Calculated properties

YInN2 (P3m1) / DFT-PBEsol / volume: 17 Å³/atom
PbSnSeTe (P4/mmm), -2% uniaxial strain along [110] / DFT (LDA) / mean transverse strain: 0.077 %
Hf4TiC2N3 (R3m), uniaxial [0001] strain of +0.75% / DFT-PBEsol / volume: 11 Å³/atom
Sc2O2Te (I4/mmm) / DFT-PBEsol (remark: doubtful: the gap is so narrow that the bands may be crossed or inverted) / calculated band gap: 0.0 eV